| Formula | Space group | Functional | Result |
|---|---|---|---|
| strontium magnesium antimonide SrMgSb$_{2}$ | I4/mmm | r2SCAN+rVV10 | N(E$_{F}$) including spin-orbit coupling 0.18 per eV per atom |
| BaAu3Ge | P4/nmm | DFT-r2SCAN | N(E$_{F}$) including spin-orbit coupling 0.48 per eV per atom |
| MnPd$_{3}$Au intermetallic | C2/c | DFT-r2SCAN | N(E$_{F}$) including spin-orbit coupling 0.37 per eV per atom |
| La$_{3}$AgSn$_{2}$ intermetallic | Pnma | DFT-r2SCAN | N(E$_{F}$) including spin-orbit coupling 0.42 per eV per atom |
| strontium nickel silver antimonide Sr$_{2}$Ni$_{3}$AgSb$_{4}$ | P-4m2 | DFT-r2SCAN | N(E$_{F}$) including spin-orbit coupling 0.45 per eV per atom |
| ScHf$_{7}$ intermetallic | Immm | DFT-r2SCAN | N(E$_{F}$) including spin-orbit coupling 0.45 per eV per atom; cohesive energy with SOC 5.75 eV/atom |
| SrCu$_{2}$Sn$_{2}$ intermetallic | C2/m | DFT-r2SCAN | N(E$_{F}$) including spin-orbit coupling 0.37 per eV per atom |
| Pd$_{2}$AgSn$_{2}$ intermetallic | P-3m1 | DFT-r2SCAN | N(E$_{F}$) including spin-orbit coupling 0.29 per eV per atom |
| ZrPtAuIn intermetallic | F-43m | DFT-r2SCAN | N(E$_{F}$) including spin-orbit coupling 0.46 per eV per atom |
| Y$_{6}$IrZn$_{5}$ intermetallic | Cmmm | DFT-r2SCAN | N(E$_{F}$) including spin-orbit coupling 0.61 per eV per atom; cohesive energy with SOC 3.68 eV/atom |
| ordered Hf$_{0.5}$Zr$_{0.5}$NbGe | I4mm | DFT-r2SCAN | N(E$_{F}$) including spin-orbit coupling 0.45 per eV per atom |